{"formula": "hydroxylated m-HfO₂(-111) (2.3 terminal OH nm⁻², 2.3 bridging OH nm⁻²)", "case": "reaction O-H* + Sb(NMe2)3 → O-Sb(NMe2)2* + HNMe2 (first ligand exchange), 1.31 nm² cell", "xc": "r2SCAN+rVV10", "length of the new Sb-O bond in the product [Å]": 1.97}